First-principles data

We ran DFT (r2SCAN) on a Sb atom occupying a Mg lattice site (Sb<sub>Mg</sub>) in orthorhombic magnesium silicon nitride in Pna2<sub>1</sub>, #33 (1 of 8 replaced) and found that its total magnetic moment per cell is 1 μB and its maximum site-projected spin moment is 0.210 μB.

When a N atom occupying an O lattice site (N<sub>O</sub>) (next to 2 Hf and 1 Sn) in HfSnO<sub>4</sub> in Pmn2<sub>1</sub>, #31 (dopant: N, 6.25%) is calculated with mBJ, the total magnetic moment per cell is 1 μB and the maximum site-projected spin moment is 0.595 μB.